clean W(110) surface, surface W atom (bonded to 10 W, and to O of the adsorbate; 0.1 Å above the adsorbate-free surface's top heavy atom; one of 2 alike) beside the adsorbed product of the step MoO2Cl2 → MoO2Cl* + Cl*, coverage 0.88 × 10¹⁴ cm⁻² by RPBE ΔSCF on r2SCAN+rVV10 geometries (remark: its lab check passed, but had no case like this; the product may have lower forms) → core-level W 4f7/2 binding energy (from the Fermi level, calibrated to one measured line) 31.53 eV, core-level W 4f7/2 binding-energy shift (relative to the substrate's own line) 0.14 eV
a-Al₂O₃ between two W(110) contacts (6.2 extra O/nm²), W atom (bonded to 3 O at 2.05 to 2.38 Å and 8 W at 2.63 to 3.29 Å; in the electrode's outer plane) in a stack by PBEsol ΔSCF on r2SCAN geometries (remark: atoms' shifts narrowly missed their lab check; one small model of the interface; the stack has a lower, rebuilt form) → core-level W 4f7/2 binding energy (from the Fermi level, calibrated to one measured line) 31.69 eV, core-level W 4f binding-energy shift (relative to the mean line inside the electrode) 0.53 eV, initial-state part of the W 4f shift (relative to the mean line inside the electrode) 0.67 eV, final-state (screening) part of the W 4f shift (relative to the mean line inside the electrode) -0.14 eV
orthorhombic Hf₀.₅Zr₀.₅O₂ film between (001)-oriented tungsten electrodes, mean line of the regular W atoms inside the electrode in a stack by r2SCAN ΔSCF (remark: one small model of the interface) → core-level W 4f7/2 binding energy (from the Fermi level, calibrated to one measured line) 30.96 eV
clean Mo(110) surface, W atom (bonded to 6 F, and to Mo of the surface) of intact adsorbed WF6, coverage 0.89 × 10¹⁴ cm⁻² by RPBE ΔSCF on r2SCAN+rVV10 geometries (remark: its lab check passed, but had no case like this; partly dissociated, with a bond stretched by over 18%; its calibration, in a metal, may not carry over; at best metastable, as a reacted form is lower; less sure for a transition metal in a compound) → core-level W 4f7/2 binding energy (from the Fermi level, calibrated to one measured line) 33.42 eV
amorphous SiO2 with 4.1 OH per nm², W atom (in F3W; bonded to 3 F, and to 3 O of the surface) of the adsorbed product of the step O-H* + (O)2WF4* → (O)3WF3* + HF (earlier: WF6 binds at O-H and loses F as HF, then the grafted group loses F as HF to another O-H), coverage 0.69 per nm² by PBEsol ΔSCF on r2SCAN+rVV10 geometries (remark: its lab check passed, but had no case like this; one small patch, and a learned potential made the glass; the surface is metastable, as it has a lower form; its calibration, in a metal, may not carry over; the product may have lower forms; less sure, as electrons probably drifted into a level that the hole pulls down; functionals disagree widely; less sure for a transition metal in a compound) → core-level W 4f7/2 binding energy (from the vacuum level of the adsorbate-free surface, calibrated to one measured line) 42.51 eV
clean α-Al₂O₃(0001) slab, W atom (bonded to 4 N, and to 2 O of the surface) of intact adsorbed W(NtBu)2(NMe2)2, coverage 0.73 × 10¹⁴ cm⁻² by HSE06 ΔSCF on r2SCAN+rVV10 geometries (remark: its lab check passed, but had no case like this; its calibration, in a metal, may not carry over; less sure, as electrons probably drifted into a level that the hole pulls down; less sure for a transition metal in a compound) → core-level W 4f7/2 binding energy (from the vacuum level of the adsorbate-free surface, calibrated to one measured line) 40.35 eV
a-SiO₂ between two W(110) contacts (1.8 extra O/nm²), W atom (bonded to 14 W at 2.72 to 3.17 Å; 4.4 Å into the electrode from the electrode's outer plane) in a stack by r2SCAN ΔSCF (remark: atoms' shifts narrowly missed their lab check; one small model of the interface; the stack has a lower, rebuilt form) → core-level W 4f7/2 binding energy (from the Fermi level, calibrated to one measured line) 31.11 eV, core-level W 4f binding-energy shift (relative to the mean line inside the electrode) 0.00 eV
bare (010) surface of NiSi (space group Pnma, b < a and b < c), W atom (in F5W; bonded to 5 F, and to Si of the surface) of reacted WF6 (split into F5W (on Si) and F (on Si)), coverage 0.89 × 10¹⁴ cm⁻² by PBEsol ΔSCF on r2SCAN+rVV10 geometries (remark: its lab check passed, but had no case like this; the thin slab distorts; the surface is metastable, as it has a lower form; its calibration, in a metal, may not carry over; other products may be lower; less sure for a transition metal in a compound) → core-level W 4f7/2 binding energy (from the Fermi level, calibrated to one measured line) 33.64 eV
bare NiAl(110), W atom (in C5O5W; bonded to 5 C, and to Al and Ni of the surface) of reacted W(CO)6 (split into C5O5W (on Al and Ni) and CO (on Ni)), coverage 1.08 per nm² by r2SCAN ΔSCF on r2SCAN+rVV10 geometries (remark: its lab check passed, but had no case like this; its calibration, in a metal, may not carry over; other products may be lower; less sure for a transition metal in a compound) → core-level W 4f7/2 binding energy (from the Fermi level, calibrated to one measured line) 31.34 eV
bare C54-TiSi2(001), W atom (in F4W; bonded to 4 F, and to 2 Si of the surface) of reacted WF6 (split into F4W (on Si and Ti), F (on Si and Ti) and F (on Ti)), coverage 0.64 per nm² by RPBE ΔSCF on r2SCAN+rVV10 geometries (remark: its lab check passed, but had no case like this; the thin slab distorts; the surface is metastable, as it has a lower form; its calibration, in a metal, may not carry over; other products may be lower; less sure for a transition metal in a compound) → core-level W 4f7/2 binding energy (from the Fermi level, calibrated to one measured line) 32.80 eV
hydroxylated monoclinic HfO2(-111), with 2.3 terminal OH and 2.3 bridging OH per nm², W atom (bonded to 6 C) of intact adsorbed W(CO)6, coverage 0.76 per nm² by r2SCAN ΔSCF on r2SCAN+rVV10 geometries (remark: its lab check passed, but had no case like this; its calibration, in a metal, may not carry over; a bond of the surface opens; less sure for a transition metal in a compound) → core-level W 4f7/2 binding energy (from the vacuum level of the adsorbate-free surface, calibrated to one measured line) 36.52 eV
a-Al₂O₃ on a-InGa₃Zn₂O₈, added W atom (bonded to 5 O at 1.81 to 1.97 Å; 2.3 Å into the amorphous InGa3Zn2O8 from the interface) at W on Ga's site with added H (charge +3; spin moment 1 μB; 2.7 Å into the amorphous InGa3Zn2O8 from the interface) in a stack by HSE06 ΔSCF (remark: atoms' shifts narrowly missed their lab check; one small model of the interface; the mean of any spin-split line; includes a wider rearrangement of the stack; a lower structure may be missing) → core-level W 4f7/2 binding energy (from the valence band maximum of amorphous InGa3Zn2O8, calibrated to one measured line) 32.84 eV